Computed values

O on N's site in a stack of monoclinic HfO2(010) between TiN(001) electrodes with 3.7 more O per nm², 4.2 Å inside the electrode from interface 1, at a site bonded to 6 Ti, 9.4×10¹³ per cm² / HSE (remark: one site in one model; only its sign was checked against measurements) / ΔΦB,n (> 0 when the effective work function increases): 0.05 eV
H_O in the TiN(001)/m-ZrO2(010)/TiN(001) stack with 5.5 excess O per nm², 2.0 Å from the electrode's outer plane at interface 1, at a site bonded to 1 Ti + 2 Zr, 9.2×10¹³ per cm² / GGA-PBEsol (remark: one site in one model; the defect moves or rebonds away from this site; includes another atom's leaving its site; includes a wider rearrangement of the stack; only its sign was checked against measurements) / ΔΦB,n (> 0 when the effective work function increases): -0.07 eV
Cl-substituted O site in an a-HfO2 stack with TaN(001) electrodes on both sides and 4.8 more O per square nanometre, 2.0 Å from the electrode's outer plane at interface 1, at a site bonded to 2 Hf + 1 Ta, 8.0×10¹³ per cm² / LAK (remark: one site in one model; includes a wider rearrangement of the stack; only its sign was checked against measurements) / ΔΦB,n (> 0 when the effective work function increases): -0.19 eV